First-principles data

At the HSE06 on r2SCAN geometries level, a Zn atom (neighbours O at 1.87 and 1.91 Å; H at 1.66 Å; nearest metal Zn at 2.78 Å; 1.66 Å from the defect) at an O vacancy holding one H (charge 0; as H on metal; the missing O was bonded to 1 In and 2 Zn; nearest metals Zn at 1.8 Å, Zn at 1.9 Å, In at 2.7 Å, Zn at 3.2 Å and Zn at 3.7 Å) in a-InZnO (In:Zn = 1:1) (remark: not checked against measurements; a learned potential made the glass; the isotropic part lacks core polarization; this form is never the stable one in HSE06) shows an isotropic ⁶⁷Zn hyperfine coupling constant of 0.5 MHz, a principal ⁶⁷Zn hyperfine coupling constant of smallest magnitude of -2.3 MHz, a principal ⁶⁷Zn hyperfine coupling constant of intermediate magnitude of -4.1 MHz and a ⁶⁷Zn HFC tensor principal value of greatest magnitude of 7.9 MHz. At the LAK on r2SCAN geometries level, a Zn atom (neighbours O at 1.91, 2.00 and 2.12 Å; H at 1.73 Å; nearest metal Ga at 3.24 Å; 1.73 Å from the defect) at an O vacancy holding one H (charge 0; as H on metal; the missing O was bonded to 2 Ga and 1 Zn; nearest metals Ga at 1.6 Å, Ga at 1.9 Å, Zn at 2.3 Å, Ga at 3.0 Å and Ga at 3.3 Å) in a-GaZnO (Ga:Zn = 5:1) (remark: not checked against measurements; a learned potential made the glass; the isotropic part lacks core polarization; this form is never the stable one in HSE06) shows an isotropic ⁶⁷Zn hyperfine coupling constant of 106 MHz, a principal ⁶⁷Zn hyperfine coupling constant of smallest magnitude of 98.0 MHz, a principal ⁶⁷Zn hyperfine coupling constant of intermediate magnitude of 101 MHz and a ⁶⁷Zn HFC tensor principal value of greatest magnitude of 119 MHz. At the LAK on r2SCAN geometries level, a Zn atom (neighbours O at 1.89 and 1.95 Å; nearest metal Zn at 2.65 Å; 2.07 Å from the defect) with the most spin in its sphere at an O vacancy holding one H (charge 0; as H on metal; the missing O was bonded to 4 Zn; nearest metals Zn at 1.9 Å, Zn at 2.0 Å, Zn at 2.1 Å, Zn at 2.4 Å and Zn at 3.6 Å) in a-GaZnO (Ga:Zn = 1:5) (remark: not checked against measurements; a learned potential made the glass; the isotropic part lacks core polarization; this form is never the stable one in HSE06) shows an isotropic ⁶⁷Zn hyperfine coupling constant of 435 MHz, a principal ⁶⁷Zn hyperfine coupling constant of smallest magnitude of 423 MHz, a principal ⁶⁷Zn hyperfine coupling constant of intermediate magnitude of 427 MHz and a ⁶⁷Zn HFC tensor principal value of greatest magnitude of 457 MHz. According to r2SCAN, a Zn atom (neighbours O at 1.95, 1.96, 2.05, 2.12 and 2.45 Å; nearest metal Zn at 2.87 Å; 5.66 Å from the defect) at an O vacancy holding one H (charge 0; as H on metal; the missing O was bonded to 3 In; nearest metals In at 2.1 Å, In at 2.2 Å, In at 2.8 Å, In at 3.5 Å and Zn at 3.6 Å) in a-InZnO (In:Zn = 1:5) (remark: not checked against measurements; a learned potential made the glass; it may ionize in a larger cell; the isotropic part lacks core polarization; this form is never the stable one in HSE06) has an isotropic ⁶⁷Zn hyperfine coupling constant of 8.5 MHz, a principal ⁶⁷Zn hyperfine coupling constant of smallest magnitude of 7.7 MHz, a principal ⁶⁷Zn hyperfine coupling constant of intermediate magnitude of 7.9 MHz and a ⁶⁷Zn HFC tensor principal value of greatest magnitude of 9.7 MHz. According to r2SCAN, a Zn atom (neighbours O at 1.93, 1.93 and 2.08 Å; nearest metal Zn at 2.64 Å; 1.68 Å from the defect) with the most spin in its sphere at an O vacancy with one H 2.3 Å away (charge 0; as H on metal; the missing O was bonded to 1 In and 3 Zn; the metals nearest to the vacant site are Zn at 1.7 Å, Zn at 1.8 Å, Zn at 1.8 Å, In at 2.3 Å and Ga at 3.6 Å) in amorphous In-Ga-Zn oxide (In:Ga:Zn = 1:1:4) (remark: not checked against measurements; a learned potential made the glass; it may ionize in a larger cell; the isotropic part lacks core polarization; this form is never the stable one in HSE06) has an isotropic ⁶⁷Zn hyperfine coupling constant of 210 MHz, a principal ⁶⁷Zn hyperfine coupling constant of smallest magnitude of 196 MHz, a principal ⁶⁷Zn hyperfine coupling constant of intermediate magnitude of 203 MHz and a ⁶⁷Zn HFC tensor principal value of greatest magnitude of 232 MHz. According to HSE06 on r2SCAN geometries, a Zn atom (neighbours O at 1.93, 2.02 and 2.02 Å; nearest metal Zn at 2.65 Å; 1.85 Å from the defect) at an O vacancy holding one H (charge 0; as H on metal; the missing O was bonded to 1 Ga and 3 Zn; nearest metals Zn at 1.8 Å, Ga at 1.9 Å, Zn at 1.9 Å, Zn at 2.0 Å and Zn at 3.7 Å) in a-GaZnO (Ga:Zn = 1:1) (remark: not checked against measurements; a learned potential made the glass; it may ionize in a larger cell; the isotropic part lacks core polarization; this form is never the stable one in HSE06) has an isotropic ⁶⁷Zn hyperfine coupling constant of 376 MHz, a principal ⁶⁷Zn hyperfine coupling constant of smallest magnitude of 364 MHz, a principal ⁶⁷Zn hyperfine coupling constant of intermediate magnitude of 365 MHz and a ⁶⁷Zn HFC tensor principal value of greatest magnitude of 400 MHz. At the LAK on r2SCAN geometries level, a Zn atom (neighbours O at 1.88, 1.90 and 1.92 Å; nearest metal Ga at 3.08 Å; 2.07 Å from the defect) at an O vacancy with one H 2.1 Å away (charge 0; as H on metal; the missing O was bonded to 1 Ga and 3 Zn; the metals nearest to the vacant site are Ga at 1.7 Å, Zn at 2.1 Å, Zn at 2.4 Å, Zn at 2.4 Å and Zn at 3.3 Å) in a-GaZnO (Ga:Zn = 1:2) (remark: not checked against measurements; a learned potential made the glass; it may ionize in a larger cell; the isotropic part lacks core polarization; this form is never the stable one in HSE06) shows an isotropic ⁶⁷Zn hyperfine coupling constant of 1.7 MHz, a principal ⁶⁷Zn hyperfine coupling constant of smallest magnitude of 0.0 MHz, a principal ⁶⁷Zn hyperfine coupling constant of intermediate magnitude of -1.8 MHz and a ⁶⁷Zn HFC tensor principal value of greatest magnitude of 7.0 MHz.